Computed values

With HSE06-D3(BJ)//r2SCAN+rVV10 with a CCSD(T) cluster correction, we obtain for the etch step (*N)3Si(NH2) + HF(g) + H2O(g) → (*N)3SiF + H2O(g) + NH3(g) (HF replacing NH2, with H2O as the proton's relay) on β-Si3N4(10-10) surface with 4.5 NH2 groups and 4.5 NH groups per nm² (in-plane cell area of 1.32 nm²) (remark: r2SCAN+rVV10 missed its lab check on barriers; a better way to the gas may need less) an overall barrier (largest rise from any state to a later one, desorption included) of 1.03 eV.
With r2SCAN+rVV10 on rescaled rev-vdW-DF2 geometries, we obtain for P diffusion toward the bulk at the Si/Ti-terminated (131) face of TiSi2 in the C54 phase (a < b < c convention, 1.4 P nm⁻², incorporation from the most stable surface site into the most stable subsurface site at depth ≤ 2.15 Å) (remark: not checked against measurements; the saddle leads to a state with a displaced host atom) an overall barrier (without zero-point energy) of 4.26 eV.
Calculations on the ligand transfer F* + In(CH3)3 → CH3* + InF(CH3)2, which hands CH3 to a top Li atom (originally bonded to 5 F) on LiF(100) slab (cell area 1.18 nm²) with RPBE//r2SCAN+rVV10 (remark: r2SCAN+rVV10 missed its lab check on barriers; a higher saddle may lie on the way; no saddle was found; the ligand ends on another atom) yield an overall barrier (largest rise from any state to a later one, desorption included) of 2.27 eV.
Calculations on outward H diffusion at Pd(111) (H adlayer at 15.1 at./nm² (9 at./cell), only the most weakly held atom starting below the surface, from its energetically preferred site within a depth of 2.15 Å to its preferred surface site) with RPBE on rescaled rev-vdW-DF2 geometries (remark: not checked against measurements) yield an overall barrier (without zero-point energy) of 0.07 eV.
With rev-vdW-DF2//r2SCAN+rVV10, we obtain for the etch step (*O)3SiF + HF(g) + NH3(g) → (*O)2SiF2 + *OH + NH3(g) (HF breaking the Si-O back bond, with NH3 as the proton's relay) on α-quartz SiO2(10-10) surface with 7.6 vicinal Si-OH groups per nm² (in-plane cell area of 1.31 nm²) (remark: r2SCAN+rVV10 missed its lab check on barriers; a better way to the gas may need less; a higher saddle may lie on the way; a proton is already shared or passed in the adsorbed state; the reference surface relaxed to a lower form) an overall barrier (largest rise from any state to a later one, desorption included) of 2.26 eV.
Calculations on the reaction N-AlMeCl* + H → N-AlMe* + HCl (ligand's removal by a hydrogen atom; following N-H* + AlMe2Cl → N-AlMeCl* + CH4; the grafted Al is bonded to one N and one NH2 of the surface) on AlN(10-10) with NH2 and H coadsorbed on all surface Al and N sites, respectively (one per site) (simulation cell of area 0.93 nm²) with RPBE//r2SCAN+rVV10 (remark: not checked against measurements; a lower path may exist; includes a rearrangement after desorption; no saddle was found) yield an overall barrier (largest rise from any state to a later one, desorption included) of 1.05 eV.
With rev-vdW-DF2, we obtain for inward diffusion of H at the Si-terminated PtSi(011) surface (axes b < a < c, the most weakly bound atom of an adsorbed layer of 10.1 H atoms/nm² (8 per cell), with the others left on the surface, from its most stable site on the surface to that up to 2.37 Å deep) (remark: not checked against measurements; metastable, as a structure with two adatoms bonded lies lower) an overall barrier (without zero-point energy) of 1.37 eV, a zero-point correction to the barrier of -0.02 eV and a rate prefactor (300 °C) of 6.6e+12 s⁻¹.
With r2SCAN+rVV10 on rescaled rev-vdW-DF2 geometries, we obtain for F out-diffusion at the Ni-terminated (100) face of δ-Ni2Si (in the b < a < c setting, F surface density 1.9 atoms/nm², from the most stable site in the top 2.15 Å to the most stable adsorbed site) (remark: not checked against measurements; the saddle leads to a state with a displaced host atom) an overall barrier (without zero-point energy) of 0.41 eV.
Calculations on the etch step *Al + *OH + HCl(g) + H2O(g) → *Al-Cl + H2O(g) + H2O(g) (HCl turning OH into H2O, with H2O as the proton's relay) on hydroxylated α-Al2O3(1-102), with 4.1 terminal OH and 4.1 bridging OH per nm² (1.22 nm² cell) with RPBE//r2SCAN+rVV10 (remark: not checked against measurements; a better way to the gas may need less; no saddle was found; the barrier from the intact adsorbed state is unknown; the path is probably at a poor site) yield an overall barrier (largest rise from any state to a later one, desorption included) of 1.02 eV.
With r2SCAN+rVV10, we obtain for the reaction O-H* + Hf(NEtMe)4 → O-Hf(NEtMe)3* + HNEtMe (first ligand exchange) on hydroxylated m-HfO2(-111) slab carrying 2.3 terminal OH, 2.3 bridging OH and 2.3 H2O per square nanometre (simulation cell of area 1.31 nm²) (remark: this method missed its lab check on barriers; other bonds change too; the path ends above the lowest product, and the step's own rise may be far lower) an overall barrier (largest rise from any state to a later one, desorption included) of 0.90 eV.
Calculations on migration of atomic oxygen out toward the stepped (211) face of rhodium (O adlayer at 5.6 at./nm² (4 at./cell), only the most weakly held atom starting below the surface, from its energetically preferred site within a depth of 2.15 Å to its preferred surface site) with RPBE on rescaled rev-vdW-DF2 geometries (remark: not checked against measurements) yield an overall barrier (without zero-point energy) of 0.41 eV.
With RPBE//r2SCAN+rVV10, we obtain for the ligand transfer F* + Sn(acac)2 → acac* + SnF(acac), which hands acac to a top Al atom (originally bonded to 6 F) on sixfold-coordinated site on the α-AlF3 (01-12) surface (cell area 1.92 nm²) (remark: r2SCAN+rVV10 missed its lab check on barriers; a lower path may exist; the product has a lower form; the saddle may be that of another motion) an overall barrier (largest rise from any state to a later one, desorption included) of 1.19 eV.